First-principles data

With DFT-r2SCAN, we obtain for monoclinic EuZn<sub>2</sub>Sn<sub>2</sub> (P2<sub>1</sub>/m) a ρ<sub>calc</sub> of 7.33 g/cc.

Calculations on monoclinic K<sub>3</sub>Al(PO<sub>4</sub>)<sub>2</sub> (C2/m) with r2SCAN + spin-orbit coupling yield a valence-band spin splitting of 0.00 meV, a valence-band spin-splitting coefficient α of 0.00 eV Å, a spin splitting Δ<sub>CB</sub> of 0.00 meV and a conduction band spin splitting parameter α<sub>c</sub> of 0.00 eV Å.

Calculations on trigonal SrPdPtO<sub>6</sub> (P312) with DFT-r2SCAN yield a m<sub>e</sub>* (DOS) of 6.9 m0, an effective conduction band density of states (300 K) of 4.5e+20 cm⁻³, a gap to the next-higher conduction band in the same spin channel of 0.00 eV, an effective mass of holes of 7.4 m0, a density-of-states mass m<sub>d</sub>* for holes of 10 m0 and a valence-band effective DOS at room temperature of 8.2e+20 cm⁻³.

With DFT-r2SCAN, we obtain for hexagonal Sc<sub>3</sub>Zr<sub>2</sub>Sb<sub>3</sub> (P6<sub>3</sub>/mcm) an ε<sub>2</sub>^inter(3 eV) of 11 and an ε<sub>2</sub>^inter(5 eV) of 11.

With DFT-r2SCAN, we obtain for orthorhombic CaYCo<sub>2</sub>Si<sub>4</sub> (Amm2) a free-carrier plasma energy without interband screening of 4.39 eV, a lowest of the three principal unscreened plasma energies of 2.71 eV, a lowest plasmon energy of 16.81 eV, a plasmonic figure of merit −ε′/ε″ at 633 nm of 0.03, a solar energy absorption of an opaque layer of 47 % and a visible light transmission (VLT) through a 10 nm film of 42 %.

With DFT-r2SCAN, we obtain for tetragonal CaRh<sub>2</sub>GaGe (P4/nmm) an ε<sub>2</sub>^inter(3 eV) of 9.7 and an ε<sub>2</sub>^inter(5 eV) of 4.9.

Calculations on orthorhombic LaMgPd (Pmma) with DFT-r2SCAN yield a L* value of 81, a CIELAB a* of -1, a b* value of 13 and a C* of 13.

Calculations on TaV2Mn3 (P4/mmm) with DFT-r2SCAN yield a Bader partial charge averaged over Ta sites of 0.31 e, a Bader partial charge averaged over V sites of 0.58 e and a Bader partial charge averaged over Mn sites of -0.49 e.

With DFT-HSE06, we obtain for triclinic C<sub>10</sub>H<sub>13</sub>NO<sub>4</sub> (P-1) a calculated VBM–CBM gap of 3.6 eV.

Calculations on orthorhombic BaAuSF (Cmme) with DFT-HSE06 yield a calculated VBM–CBM gap of 2.4 eV.

Calculations on hexagonal ordered Mg<sub>2</sub>RhSn<sub>0.5</sub>Ge<sub>0.5</sub> (P-6m2) with DFT-r2SCAN yield a real part of the dielectric constant at a wavelength of 633 nm of -1.9 and an imaginary part of the dielectric function at 633 nm of 15.

Calculations on rhombohedral Rb<sub>6</sub>(AsF<sub>6</sub>)F<sub>6</sub> (R-3) with DFT-HSE06 yield a calculated VBM–CBM gap of 0.0 eV.